formula, symmetry, system, method, remark, result
amorphous In-Ga-Zn oxide (In:Ga:Zn = 2:1:3), -, "O atom (bonded to 1 In, 1 Ga and 1 Zn; 3.61 Å from the defect) at interstitial H (charge +1; as a hydroxyl; nearest metals Ga at 2.4 Å, In at 2.5 Å, Zn at 2.6 Å, Zn at 2.7 Å and In at 3.2 Å)", DFT (r2SCAN), "not checked against measurements; a learned potential made the glass; includes a lasting rearrangement of the glass; without the cell's charged background, about 0.2 eV higher per unit of positive charge; with the core hole its sign may differ", "O 1s XPS binding energy shift (initial-state approximation) referenced to the mean of all O sites in the defect-free film -0.18 eV; ΔEB(O 1s, initial state) with respect to the same site in the defect-free cell 0.08 eV"
Os, P63/mmc, Mn on Os's site at the I2 stacking fault on (0001), DFT (r2SCAN), not checked against measurements, segregation energy at the site closest to the fault plane (negative = bound) -0.300 eV
"B at the Cu/SiO₂ coincidence phase boundary, (111) plane of Cu against the O-terminated (0001) plane of α-quartz SiO₂", -, "one solute atom per 0.66 nm², with SiO₂ strained 2.8% and 2.8% to fit a 4:1 surface-cell match at 0° rotation", DFT (r2SCAN), "not checked against measurements; an idealized interface, with no sites tried inside the SiO2; the fracture surfaces are metastable; the conductor would break within itself first; the bare oxygen-rich face may have a lower form", "free surface segregation energy, bulk Cu interstitial site → Cu fracture surface (negative when surface-bound) -1.25 eV"
a single S adatom on Ag(100), -, -, transition-state theory on RPBE with r2SCAN+rVV10's prefactor, the same calculation in r2SCAN+rVV10 missed its lab check on barriers, jump rate per path along the easiest diffusion direction at 25 °C 4.0 s⁻¹; jump rate per path along the easiest diffusion direction at 100 °C 1000 s⁻¹; jump rate per path along the easiest diffusion direction at 250 °C 560000 s⁻¹; jump rate per path along the easiest diffusion direction at 400 °C 1.9e+07 s⁻¹
shorted FeCAP made of (001)-oriented Pca21 Hf₀.₅Zr₀.₅O₂ and W(110) electrodes, -, "thickness 8 cation planes, ordered alloy, bcc W electrodes strained onto the film, abrupt single-domain, P with respect to cubic fluorite, polarized bottom→top, an extra O atom sitting between cation planes 4 and 5 counted from the bottom, one per 79 Å², no net cell charge, planes counted from the interface the polarization points away from", r2SCAN+rVV10, not checked against measurements, g(EF) for cation layer 7 0.0086 per eV per cation; g(EF) for cation layer 8 0.22 per eV per cation
indium phosphide, -, "Pt dopant on an In site, charge +1, spin 1, about Cs symmetry, nucleus: Pt with 4 P at 2.32 to 2.36 Å, part of the defect and with the most spin", hybrid DFT (HSE06), the ground state is unsure, site spin magnetisation (Voronoi-cell integration) 0.596 electrons; s-orbital spin population in the atom's PAW sphere -0.003 electrons; p-orbital spin population in the atom's PAW sphere 0.031 electrons; integrated d spin density inside the atomic PAW sphere 0.418 electrons
a-In-Ga-O (cation ratio In:Ga = 1:1), -, "O atom (bonded to 3 In and 1 Ga; to 3 In without the defect; 3.73 Å from the defect) at interstitial H (charge +1; as a hydroxyl; nearest metals Ga at 2.4 Å, Ga at 2.4 Å, In at 2.8 Å, In at 2.9 Å and Ga at 3.0 Å)", HSE06 on r2SCAN geometries, "such values missed their lab check; a learned potential made the glass; includes a lasting rearrangement of the glass; the sign means little, as η is near 1", C_Q(¹⁷O) 2.39 MHz
N(Si)2(Ga) dangling-bond defect near the interfaces of Si₃N₄ with the polar faces of Al₀.₂₅Ga₀.₇₅N, -, "1.5 Å into the amorphous Si3N4 from interface 1, the metal face, (0001), of Al0.25Ga0.75N against Si3N4, total charge 0, reaction: N-H + H′2 → N-H′ + HH′", hybrid DFT (HSE06), one path at one site in one model; not checked against measurements, "Ea,fwd 1.50 eV; energy of the transition state relative to the final state 1.50 eV; EFS − EIS 0.00 eV"
monoclinic zirconia, P2₁/c, "oxygen vacancies, threefold-coordinated O site, +2 charge state", PBEsol (partly with r2SCAN force constants) + T-matrix, not checked against measurements; the defect's scattering is probably a little low; a charged defect's resonance can depend on the cell's size; the host's anharmonic force constants fit less well than usual; a lower structure may have been missed; this charge state may not be the stable one, "f_res,min from the phonon scattering phase shifts, sharp or broad resonance 7.4 THz"
amorphous In-Ga-Zn-O (In:Ga:Zn = 3:2:1), -, "O atom (bonded to 4 In at 2.09 to 2.25 Å), defect-free, melt-quenched sample 6", DFT (r2SCAN), such values missed their lab check; a learned potential made the glass, C_Q(¹⁷O) -1.61 MHz; asymmetry parameter η of the electric field gradient tensor 0.46
a-InGaZnO₄ (cooling rate 3 K/ps), -, "O atom (neighbours Ga at 1.86 Å (which has 4 O), Ga at 1.89 Å (4 O), In at 2.17 Å (4 O); 2.4 Å from the defect) at an O vacancy (charge 0; the missing O was bonded to 2 In and 1 Ga; nearest metals In at 1.4 Å, In at 2.3 Å, Ga at 2.4 Å, In at 3.1 Å and Zn at 3.2 Å), smeared by 1 eV, energy axis anchored to the peak position measured for ZnO", r2SCAN with half a core hole, such values missed their lab check; a learned potential made the glass, "E_onset (O K-edge, σ = 0.25 Mb) 531.64 eV; spectral centroid Ec of the oxygen K-edge absorption in the range 528 to 548 eV 538.92 eV; E_peak (O K-edge XAS, peak 1 of 3) 535.7 eV; energy of the 2nd of 3 maxima in the oxygen K-edge X-ray absorption spectrum 538.9 eV; photon energy at the 3rd of 3 O K-edge absorption maxima 545.1 eV"
α-cristobalite SiO2(101) with 4.9 single silanols per nm², -, "reaction O-Al(OiPr)2* + H2O → O-Al(OH)(OiPr)* + iPrOH (co-reactant's ligand exchange; following O-H* + Al(OiPr)3 → O-Al(OiPr)2* + iPrOH; the grafted Al is bonded to one O and one OH of the surface), 1.63 nm² cell", HSE06-D3(BJ)//r2SCAN+rVV10 with a ωB97M-V cluster correction, r2SCAN+rVV10 missed its lab check on barriers, transition-state energy above the adsorbed reactants 0.40 eV; E(TS) − E(separated reactants) -0.55 eV; E(TS) − E(adsorbed products) 0.25 eV